First-principles data

We ran r2SCAN on Al6Fe6Y in Immm and found that its atomic volume is 14 Å³ per atom.